Calculated properties

* WHf4Si5 in R-3m, #166, at 9 gigapascals: r²SCAN change in volume -5.786 %